DFT results

1. Ir3Ge (I4/mcm), (101) surface, 8.8 Å film: PBEsol electronic DOS in a window of about ±0.2 eV centered on the Fermi energy 0.833 states/eV per atom
2. intermetallic La$_{2}$Pd$_{6}$In (P-3m1), (10-11) surface plane, 7.7 Å film: SG4 vacuum work function 2.82 eV
3. BaBF$_{5}$ (Pmn2$_{1}$), (1 0 0) surface plane, 12.4 Å film: HSE06 E$_{vac}$ − E$_{CBM}$ 1.32 eV
4. tantalum(IV) oxide (P2$_{1}$/c), (0 1 0) surface plane, 9.6 Å film: HSE06 IP 5.00 eV
5. MgCd3SeTe3 (R3m), neutral Te vacancy (site 3 of 3), 32-atom cell: HSE06 calculated largest gap near E$_{F}$ 1.317 eV, calculated E$_{gap}$ (HOMO-LUMO) 1.317 eV
6. intermetallic Rh$_{5}$Co$_{7}$ (P3m1): HISS (remark: doubtful: the run may have ended in a false, metastable or unconverged electronic or spin state) electronic DOS in a window of about ±0.4 eV centered on the Fermi energy 0.429 states/eV per atom, electron spin polarization in an energy window around E$_{F}$ -30.07 %
7. D88 Zr$_{5}$Si$_{3}$, Mo dopant on a Zr site (MoZr) (8-fold site), 1 in 20: r2SCAN ΔE$_{sub}$ 0.55 eV
8. Cs2InBiI6 (Fm-3m): r2SCAN cell volume per atom 49.7 A^3/atom
9. Ag$_{2}$Al$_{2}$SSe$_{3}$ (C2), (1 0 0) surface plane, 10.8 Å film: SCAN (remark: doubtful: it includes the strain energy of another functional's geometry) specific surface energy 0.77 J/m^2
10. MgY$_{3}$Pd$_{2}$CuAl$_{2}$ (Amm2), (1 1 0) surface plane, 5.7 Å film: r2SCAN nearest-neighbor distance averaged over all atoms 2.649 Å, film thickness t from the outermost nuclear positions 4.924 Å, min. internuclear distance 2.463 Å
11. intermetallic TiVRuSn (F-43m), Fe dopant on a Ru site (Fe$_{Ru}$), 1 in 8: PBEsol electronic DOS in a window of about ±0.4 eV centered on the Fermi energy 0.460 states/eV per atom, electron spin polarization in an energy window around E$_{F}$ -32.35 %, total spin magnetic moment of the cell 23.15 Bohr magnetons, max. atomic spin moment m$_{s}$ 2.283 Bohr magnetons
12. Ta$_{12}$VMo$_{11}$C$_{4}$N$_{12}$ (I4mm): PBEsol electronic DOS in a window of about ±0.4 eV centered on the Fermi energy 0.440 states/eV per atom
13. hafnium silicide (Hf$_{5}$Si$_{3}$) (P6$_{3}$/mcm), Sc dopant on a Hf site (ScHf) (15-fold site), 10% Sc: r²SCAN-L electronic DOS in a window of about ±0.4 eV centered on the Fermi energy 0.486 states/eV per atom
14. intermetallic Zr$_{4}$MnRh$_{3}$ (P4/mmm): MACE-MPA-0 (machine-learned potential) K$_{0}$ 139 GPa
15. Sr2MgPt4Ga3 (P-4m2), neutral Pt-on-Ga antisite (8-fold site), 40-atom cell, from the pure elements: WC (remark: doubtful: it includes the strain energy of another functional's geometry) defect formation enthalpy ΔH$_{f}$ 0.44 eV
16. Zr5Ga4 (P63/mcm), Ge substituting for Ga (8-fold site), 1 in 16: PBEsol ΔE$_{sub}$ -0.57 eV
17. scandium indium selenide (ScInSe$_{2}$) (R3m), (11-20) surface plane, 3.8 Å film: HISS+SOC IP 6.14 eV
18. HPb$_{2}$PF$_{10}$ (P-1), O dopant on a F site (OF) (site 3 of 5), 10% O: r²SCAN+rVV10 lattice constant a 4.342 Å, lattice parameter b 4.785 Å, mean distance between the dopant and its 3 nearest neighbours 2.355 Å, change in average atomic volume -1.827 %
19. intermetallic Sr$_{3}$AgIn (Cmcm), (0 0 1) surface plane, 5.6 Å film: r2SCAN vacuum work function 2.72 eV
20. K2LiAlH6 (Fm-3m): r2SCAN Voigt–Reuss–Hill shear modulus 28.02 GPa, VRH Young's modulus 65.73 GPa, elastic stiffness coefficient c$_{11}$ 56.28 GPa, elastic stiffness coefficient c$_{12}$ 22.07 GPa, elastic stiffness coefficient c$_{44}$ 39.01 GPa, VRH Poisson's ratio 0.173
21. titanium vanadium oxide (TiVO$_{4}$) (C2/m), (0 0 1) surface plane, 6.2 Å film: PET-OMat-S (machine-learned potential) specific surface energy 0.63 J/m^2
22. manganese tin telluride (MnSn$_{4}$Te$_{5}$) (I4): PBEsol (remark: not the ground state; without LO-TO splitting) ω$_{max}$(Γ) 130 cm^-1
23. AuNi3In (C2/m): TM (remark: doubtful: it includes the strain energy of another functional's geometry) formation energy from the elements 0.02 eV/atom
24. intermetallic HfTa$_{2}$Nb$_{2}$ (R-3m): r²SCAN+SOC electronic DOS in a window of about ±0.4 eV centered on the Fermi energy 1.298 states/eV per atom